With r2SCAN, we obtain for a random substitutional alloy of Ge0.381Ti0.619O2 in #136 a formation energy of -2.72 eV per atom.

With r2SCAN, we obtain for a random substitutional alloy of Ru0.25Ge0.75O2 in #136 a formation energy of -1.64 eV per atom.

Calculations on Na2ZrCl6 in R-3 with r2SCAN+rVV10 yield a formation energy of -2.18 eV per atom. In the lab, Na2ZrCl6 (P-3m1) shows a formation enthalpy of -1835 kJ/mol (298 K).

Calculations on a random substitutional alloy of Cu2Zn0.25Co0.75GeS4 in #121 with r2SCAN yield a formation energy of -0.48 eV per atom.

With r2SCAN+rVV10, we obtain for rhombohedral dicalcium nitride in #166 a formation energy of -0.93 eV per atom.

With r2SCAN, we obtain for a random alloy of Cr2Ga0.5Ge0.5C in P63/mmc a formation energy of -0.08 eV per atom.

With r2SCAN, we obtain for a random substitutional alloy of CaSn0.25Ru0.75O3 in #62 a formation energy of -2.17 eV per atom.

With r2SCAN+rVV10, we obtain for monoclinic Sc4AsTe4 in #12 a formation energy of -1.49 eV per atom.